DFT results

When the gas-phase ion-pair formation e⁻ + Zn(dmae)2 → Zn(dmae)⁻ (rearranged) + dmae⁺ (rearranged) + e⁻ (dmae: 2-dimethylaminoethoxo) is calculated with ωB97M-V//ωB97X-D3(BJ) (remark: not checked against measurements), the reaction threshold energy from thermochemistry at 0 K is 7.84 eV.